DFT results

monoclinic SnPb$_2$SrTe$_3$S in Pm, uniaxial strain ε = +2% along [100] by GGA-PBEsol (remark: doubtful) -> mean electron effective mass 0.21 electron masses
monoclinic C$_3$HClTe$_3$ in P2$_1$/c, under an applied pressure of 6 GPa by r²SCAN+rVV10+SOC -> mean electron effective mass 0.87 electron masses